With r²SCAN, we obtain for Pt4I3Br5 in P1 an average distance d_avg from Br to the 2 nearest atoms of 2.464 angstrom.
With r²SCAN, we obtain for Fr2Na3BrCl4 in Cm an average distance d_avg from Br to the 2 nearest atoms of 2.821 angstrom and an average distance d_avg from Cl to the 2 nearest atoms of 2.810 angstrom.
Calculations on Zn3AsBr3 in Pm with r²SCAN yield an average distance d_avg from Br to the 2 nearest atoms of 2.536 angstrom.